Computed values

Ba2SrWO6 (I4/m) / hybrid DFT (HSE06) / theoretical least direct gap: 4.50 eV / theoretical band gap with spin-orbit coupling: 4.42 eV / density: 6.78 g/cm³ / energy above competing phases: -35 meV/atom
Ta2OsC3 (P-62m) / DFT (r2SCAN) / density: 13.99 g/cm³ / energy above competing phases: 376 meV/atom / cohesive energy: 7.90 eV/atom / states at Fermi level: 0.16 per eV per atom
Al<sub>5</sub>Zn<sub>3</sub>La<sub>2</sub> (P4mm), spin polarisation off / DFT (r2SCAN) / density: 5.05 g/cm³ / cohesive energy: 3.52 eV/atom / states at Fermi level: 0.242 per eV per atom
CdN<sub>2</sub>H<sub>6</sub>Cl<sub>2</sub> (Cmm2) / the Bethe-Salpeter equation (on r2SCAN's bands) / binding energy of the lowest singlet exciton by the Bethe-Salpeter equation: 0.617 eV / height of the first bright exciton above the lowest singlet: 388 meV / separation of the lowest singlet from the first that isn't dark: 388 meV / height of the lowest singlet exciton above the lowest triplet: 373.8 meV
Zr<sub>2</sub>BSe (R-3m), (0001) surface plane / DFT (r2SCAN) / work function: 4.9 eV
CoFe2TcO6 (R3) / r2SCAN+U / net magnetic moment: 0.4 μB/atom
Pt<sub>4</sub>Y<sub>4</sub>O<sub>13</sub> (Imm2), temperature: 300, grain: 50 / Boltzmann equation in r2SCAN / mean lattice thermal conductivity at 300 K by the Boltzmann equation in r2SCAN: 12.89 W/(m K) / lattice thermal conductivity in its worst direction at 300 K by the Boltzmann equation in r2SCAN: 12.52 W/(m K) / ratio of the best direction's lattice thermal conductivity to the worst's at 300 K by the Boltzmann equation in r2SCAN: 1.06 / mean width of the phonons, as a share of their frequency, at 300 K by the Boltzmann equation in r2SCAN: 1.44 % / share of the lattice thermal conductivity that is tunnelling between modes at 300 K by the Boltzmann equation in r2SCAN: 2.80 % / mean lattice thermal conductivity in r2SCAN at 300 K in grains of 50 nm: 4.2 W/(m K)
BaPd2P2 (I4/mmm), spin-orbit: if heavy / linear response in r2SCAN / electron-phonon coupling λ: 1.68
CdTl<sub>2</sub>SiTe<sub>4</sub> (I-42m), temperature: 600, bands: hse06, carriers: electrons, doping: 19 / phonons at Γ and the response to a field (r2SCAN) / static permittivity, as AMSET was given it: 27.5 / polar phonon's effective energy: 8 meV
ThGeO4 (I41/amd), temperature: 300 / DFT (r2SCAN) / lattice thermal conductivity along c at 300 K by the Boltzmann equation in r2SCAN: 12.18 W/(m K)
Zn<sub>3</sub>LiNaGe<sub>3</sub>P<sub>4</sub>S<sub>4</sub> (P-4) / hybrid DFT (HSE06) / theoretical band gap: 2.4 eV
rock-salt LaN (Fm-3m), temperature: 600, bands: hse06 / Boltzmann transport at a constant relaxation time (r2SCAN's bands fitted to HSE06's, with spin-orbit coupling) / Seebeck coefficient without doping at 600 K: -257 μV/K
WHfC<sub>2</sub> (R-3m) / DFT (r2SCAN) / volume: 11 Å³/atom
ZnTiN2 (Pna21) / r2SCAN+rVV10 / density: 4.94 g/cm³ / energy above competing phases: -40 meV/atom / cohesive energy: 5.15 eV/atom
SnHf<sub>2</sub>O<sub>6</sub> (Pbcn) / DFT (r2SCAN) / shear modulus: 85 GPa / Young's modulus: 222 GPa
calcite-type GaBO<sub>3</sub>, temperature: 300, grain: 20 / Boltzmann equation in PET-MAD, on a structure that the potential relaxed and DFT didn't / share of the lattice thermal conductivity that is tunnelling between modes at 300 K by the Boltzmann equation in a learned potential: 2.47 % / share of the heat-carrying phonons' scattering that is by four-phonon collisions at 300 K by the Boltzmann equation in a learned potential: 3.4 % / free path beyond which half of the heat is carried at 300 K by the Boltzmann equation in a learned potential: 29.8 nm / lattice thermal conductivity along a at 300 K by the Boltzmann equation in a learned potential: 14.92 W/(m K) / lattice thermal conductivity along b at 300 K by the Boltzmann equation in a learned potential: 14.92 W/(m K) / lattice thermal conductivity along c at 300 K by the Boltzmann equation in a learned potential: 16.15 W/(m K)